Simulation summary

| Crystal | Symmetry | System | Theory | Result |
|---|---|---|---|---|
| Ca$_3$MnN$_3$ | Cmcm, no. 63 | - | HSE06 hybrid DFT | computed widest gap near the Fermi level 1.536 eV; computed gap between filled and empty levels 1.536 eV; largest spin moment on one atom 1.851 μB |
| Sr3NiPtO6 | R-3c | neutral F interstitial, 44-atom cell, from the pure elements | r2SCAN meta-GGA | defect formation energy -1.49 eV |
| ordered GaSe$_{0.5}$S$_{0.5}$ | - | 2D form | DFT-LDA | ionization energy 6.10 eV |
| MgTl$_2$SiTe$_4$ | I$\bar{4}$2m, no. 121 | - | GGA-PBEsol | hole mass (harmonic mean over directions) 0.370 m_e; shear modulus (Hill average) 12.59 GPa; Young's modulus (Hill average) 32.63 GPa; elastic constant C11 38.28 GPa; elastic constant C12 18.33 GPa |
| Cd$_6$S$_4$SeTe | R3, no. 146 | neutral S monovacancy (site 1 of 2), 24-atom cell | GW (G₀W₀@PBEsol) | computed widest gap near the Fermi level 1.837 eV; computed gap between filled and empty levels 1.837 eV |
| CaSc$_2$SiN$_4$ | Cmcm, no. 63 | O on the N site (next to 1 Si), 1 in 16 | HSE06 hybrid DFT | computed widest gap near the Fermi level 2.102 eV; computed gap between filled and empty levels 0.000 eV |
| Mg8LaSb6 | R-3 | (11-20) surface, 8.1 Å film | DFT-LDA | computed band gap 0.00 eV |
| VNbO$_4$ | P$\bar{6}$m2, no. 187 | neutral Nb on the vanadium site, 24-atom cell | rVV10 | density of states within about 0.4 eV of the Fermi level 0.435 states/eV per atom; spin polarisation near the Fermi level -30.55 %; net spin moment of the cell 5.17 μB; largest spin moment on one atom 0.625 μB |